Computed values

Formula, Case, Method, Remark, Result
amorphous oxide of In and Ga in the atomic ratio 1:2, "O atom (bonded to 1 In and 2 Ga; 2.99 Å from the defect) at interstitial H (charge -1; as H on metal; nearest metals Ga at 1.5 Å, Ga at 2.8 Å, Ga at 3.0 Å, Ga at 3.3 Å and In at 3.4 Å)", LAK on r2SCAN geometries, such values missed their lab check; a learned potential made the glass; usually not the lowest form at this charge, ¹⁷O quadrupole coupling C_Q (eQV_zz/h) 5.27 MHz
amorphous Ga-Zn oxide (Ga:Zn = 1:1), "O atom (bonded to 1 Ga and 2 Zn; 2.69 Å from the defect) at an O vacancy holding two H (charge 0; as two H on metals; the missing O was bonded to 2 Ga and 1 Zn; nearest metals Ga at 1.7 Å, Ga at 2.0 Å, Zn at 2.4 Å, Zn at 3.0 Å and Zn at 3.3 Å)", r2SCAN meta-GGA, such values missed their lab check; a learned potential made the glass, ¹⁷O quadrupole coupling C_Q (eQV_zz/h) 5.28 MHz; asymmetry parameter η of the electric field gradient tensor 0.35